First-principles data

Calculations on a (210)-oriented surface of cubic Ir₄Pb₁₃Sr₃ (space group Pm-3n) with r2SCAN yield a surface energy of 0.67 J/m2.